r2SCAN+rVV10 predicts that Ni3FeSe8 [C2/m, #12] has a ⟨q_Bader⟩(Ni) of 0.49 e, a ⟨q_Bader⟩(Fe) of 0.81 e and a ⟨q_Bader⟩(Se) of -0.28 e.

r2SCAN+rVV10 predicts that C4H6N4O7 [P-1, #2] has a ⟨q_Bader⟩(C) of 0.56 e, a ⟨q_Bader⟩(H) of 0.22 e, a ⟨q_Bader⟩(O) of -0.54 e and a ⟨q_Bader⟩(N) of 0.06 e.

r2SCAN predicts that BaNiPdSn2 [I-4m2] has a ⟨q_Bader⟩(Ba) of 1.30 e, a ⟨q_Bader⟩(Ni) of -0.38 e, a ⟨q_Bader⟩(Pd) of -0.78 e and a ⟨q_Bader⟩(Sn) of -0.07 e.

r2SCAN predicts that TiRhIn5 [P4/mmm, #123] has a ⟨q_Bader⟩(Ti) of 1.08 e, a ⟨q_Bader⟩(Rh) of -0.96 e and a ⟨q_Bader⟩(In) of -0.02 e.

r2SCAN predicts that RuPtGaAl [F-43m, #216] has a ⟨q_Bader⟩(Ru) of -1.10 e, a ⟨q_Bader⟩(Pt) of -1.80 e, a ⟨q_Bader⟩(Ga) of 0.74 e and a ⟨q_Bader⟩(Al) of 2.16 e.

r2SCAN+U gives K4CuSi2O7 [P-1, #2] a ⟨q_Bader⟩(K) of 0.86 e, a ⟨q_Bader⟩(Cu) of 1.07 e, a ⟨q_Bader⟩(Si) of 3.29 e and a ⟨q_Bader⟩(O) of -1.58 e.

r2SCAN gives Ba4IrSn [C2/c, #15] a ⟨q_Bader⟩(Ba) of 0.95 e, a ⟨q_Bader⟩(Ir) of -1.73 e and a ⟨q_Bader⟩(Sn) of -2.07 e.

r2SCAN predicts that SrAu2In6 [P4/mmm, #123] has a ⟨q_Bader⟩(Sr) of 1.48 e, a ⟨q_Bader⟩(Au) of -1.01 e and a ⟨q_Bader⟩(In) of 0.09 e.

r2SCAN predicts that FeRh3Ir4 [C2/m] has a ⟨q_Bader⟩(Fe) of 0.80 e, a ⟨q_Bader⟩(Rh) of 0.03 e and a ⟨q_Bader⟩(Ir) of -0.22 e.

r2SCAN gives CuAuSe2S2 [P21/m, #11] a ⟨q_Bader⟩(Cu) of 0.51 e, a ⟨q_Bader⟩(Au) of 0.29 e, a ⟨q_Bader⟩(Se) of -0.01 e and a ⟨q_Bader⟩(S) of -0.39 e.

r2SCAN gives Ag3SeS [P-1, #2] a ⟨q_Bader⟩(Ag) of 0.39 e, a ⟨q_Bader⟩(Se) of -0.50 e and a ⟨q_Bader⟩(S) of -0.67 e.

r2SCAN+U predicts that BaYb2NiO5 [Immm, #71] has a ⟨q_Bader⟩(Ba) of 1.54 e, a ⟨q_Bader⟩(Yb) of 2.10 e, a ⟨q_Bader⟩(Ni) of 1.26 e and a ⟨q_Bader⟩(O) of -1.40 e.

r2SCAN predicts that MnPdCuGa [F-43m, #216] has a ⟨q_Bader⟩(Mn) of 0.80 e, a ⟨q_Bader⟩(Pd) of -0.87 e, a ⟨q_Bader⟩(Cu) of -0.19 e and a ⟨q_Bader⟩(Ga) of 0.27 e.

r2SCAN+rVV10 predicts that C10H20O2 [P21, #4] has a ⟨q_Bader⟩(C) of 0.11 e, a ⟨q_Bader⟩(H) of 0.06 e and a ⟨q_Bader⟩(O) of -1.21 e.

r2SCAN+rVV10 gives cubic Rb2Te a ⟨q_Bader⟩(Rb) of 0.76 e and a ⟨q_Bader⟩(Te) of -1.52 e.

r2SCAN gives Cs2S2O3·H2O [C2/m] a ⟨q_Bader⟩(Cs) of 0.89 e, a ⟨q_Bader⟩(H) of 0.58 e, a ⟨q_Bader⟩(S) of 1.29 e and a ⟨q_Bader⟩(O) of -1.38 e.

r2SCAN gives La4RhAg3 [P4/mmm, #123] a ⟨q_Bader⟩(La) of 1.31 e, a ⟨q_Bader⟩(Rh) of -1.56 e and a ⟨q_Bader⟩(Ag) of -1.22 e.

r2SCAN predicts that Ca3Ni6As5 [Pmmn] has a ⟨q_Bader⟩(Ca) of 1.39 e, a ⟨q_Bader⟩(Ni) of -0.08 e and a ⟨q_Bader⟩(As) of -0.74 e.

r2SCAN predicts that MoNi4Ru [C2/m, #12] has a ⟨q_Bader⟩(Mo) of 0.78 e, a ⟨q_Bader⟩(Ni) of -0.14 e and a ⟨q_Bader⟩(Ru) of -0.22 e.

r2SCAN predicts that SrMg2Si2 [I4/mmm, #139] has a ⟨q_Bader⟩(Sr) of 1.37 e, a ⟨q_Bader⟩(Mg) of 1.51 e and a ⟨q_Bader⟩(Si) of -2.19 e.

r2SCAN predicts that YMgPdIn [F-43m] has a ⟨q_Bader⟩(Y) of 1.57 e, a ⟨q_Bader⟩(Mg) of 1.53 e, a ⟨q_Bader⟩(Pd) of -1.73 e and a ⟨q_Bader⟩(In) of -1.36 e.

r2SCAN gives Sc6MoO12 [R-3, #148] a ⟨q_Bader⟩(Sc) of 2.11 e, a ⟨q_Bader⟩(Mo) of 2.92 e and a ⟨q_Bader⟩(O) of -1.30 e.

r2SCAN predicts that Mg2NiPdGa4 [Amm2, #38] has a ⟨q_Bader⟩(Mg) of 1.60 e, a ⟨q_Bader⟩(Ni) of -1.08 e, a ⟨q_Bader⟩(Pd) of -1.49 e and a ⟨q_Bader⟩(Ga) of -0.16 e.

r2SCAN gives CsRh2O4 [Pmmn] a ⟨q_Bader⟩(Cs) of 0.88 e, a ⟨q_Bader⟩(Rh) of 1.46 e and a ⟨q_Bader⟩(O) of -0.95 e.